Simulation summary

## Sc$_{3}$RhS$_{6}$ (scandium rhodium sulfide) [R$\bar{3}$]
DFT-HSE06 results
theoretical energy gap: 1.4 eV

## FeNOYb [Pca2$_{1}$]
DFT-HSE06 results
theoretical energy gap: 0.1 eV

## BaGa2Al [Pnma]
DFT-r2SCAN results
theoretical energy gap: 0.0 eV

## AlMgNaO$_{12}$S$_{3}$ [R3c]
DFT-HSE06 results
theoretical energy gap: 7.5 eV

## AsBrCdHg [Pmma]
DFT-HSE06 results
theoretical energy gap: 2.0 eV

## SrCaPtZn [Amm2]
DFT-r2SCAN results
theoretical energy gap: 0.0 eV

## NaAc$_{2}$TaS$_{6}$ (sodium actinium tantalum sulfide) [R$\bar{3}$]
DFT-HSE06 results
theoretical energy gap: 1.9 eV

## cubic perovskite O$_{3}$SnSr
GW (G₀W₀@r2SCAN) results
theoretical energy gap: 3.8 eV
lab value: O3SnSr (orthorhombic perovskite, Pnma): band gap 4.27 eV (indirect)

## CuCr$_{5}$S$_{8}$ (copper chromium sulfide) [F$\bar{4}$3m]
DFT-r2SCAN results
theoretical energy gap: 0.0 eV

## YPt$_{6}$Ge (yttrium platinum germanide) [P4/mmm]
DFT-r2SCAN results
theoretical energy gap: 0.0 eV

## Li$_{3}$RuH$_{7}$ (lithium ruthenium hydride) [P4$_{2}$/mnm]
DFT-HSE06 results
theoretical energy gap: 3.8 eV

## KCuCrF$_{6}$ (potassium copper chromium fluoride) [P2$_{1}$/c]
DFT-HSE06 results
theoretical energy gap: 4.1 eV